{"formula": "Si0.5Ge0.5(100)-(2×1), with one H on each dimer atom, then modified (H replaced by Cl: 4.9 per nm²)", "case": "recoil ejection of SiCl from the surface, kick along the outward normal to the group SiCl as a whole, which has 3 Si-Ge bonds to the surface and whose Si lies 2.03 Å below the highest atom, 1.22 nm² cell at 0 K, one trajectory after a recoil of 7.965 eV", "xc": "r2SCAN molecular dynamics", "magnetic moment within the SiCl's atomic spheres (at 12.22 fs) [μB]": 0.00, "magnetic moment within the SiCl's atomic spheres (at 23.82 fs) [μB]": 0.00, "magnetic moment within the SiCl's atomic spheres (at 36.7 fs) [μB]": 0.00, "magnetic moment within the SiCl's atomic spheres (at 54.3 fs) [μB]": 0.07, "magnetic moment within the SiCl's atomic spheres (at 74.1 fs) [μB]": 0.00, "magnetic moment within the SiCl's atomic spheres (at 96.1 fs) [μB]": 0.00}